Compound, Case, Method, Remark, Shift of the vacuum level from the unmodified surface (against the potential deep in the slab) [eV]
"H/Si(111), coverage 10.4 H nm⁻², adsorbed on the clean 2×2 adatom/rest-atom reconstruction", in-plane supercell area: 1.53 nm2, RPBE//r2SCAN+rVV10, "a rebuilt layer, which a real surface needn't reach; r2SCAN+rVV10 missed its lab check on level shifts", -0.19
"initially bare α-quartz SiO2(0001), closed by siloxane bridges, after adsorbing 7.0 HF per nm²", 1.44 nm² cell, r2SCAN+rVV10, "a rebuilt layer, which a real surface needn't reach", -0.37
initially clean amorphous HfO2 after adsorption of 2.5 HCl/nm², in-plane supercell area: 1.20 nm2, r2SCAN+rVV10, "a rebuilt layer, which a real surface needn't reach; one patch of a glass that a learned potential made", -0.04
"a rearranged form of amorphous Si3N4 with NH2 and NH, after adsorbing 5.2 HF per nm²", 1.16 nm² cell, rev-vdW-DF2//r2SCAN+rVV10, "a rebuilt layer, which a real surface needn't reach; one patch of a glass that a learned potential made", 0.22
"hydroxylated α-Al2O3(0001), with 15.3 bridging OH per nm², after replacing 10.2 OH per nm² by Cl", 1.37 nm² cell, HSE06//r2SCAN+rVV10, "a rebuilt layer, which a real surface needn't reach", 3.20
"HF-dosed hydroxylated m-ZrO2(-111), 4.5 bridging OH/nm² before dosing and 4.5 HF/nm² adsorbed", in-plane supercell area: 1.33 nm2, rev-vdW-DF2//r2SCAN+rVV10, "a rebuilt layer, which a real surface needn't reach", 0.58
reconstructed clean β-Ga2O3(010) surface after adsorption of 5.1 HCl molecules per nm², in-plane supercell area: 1.37 nm2, rev-vdW-DF2//r2SCAN+rVV10, "a rebuilt layer, which a real surface needn't reach", -0.33
"AlN(10-10), with one OH on each top Al and one H on each top N, after replacing 6.5 OH per nm² by F", in-plane supercell area: 0.93 nm2, HSE06//r2SCAN+rVV10, the starting surface has a lower form, 1.64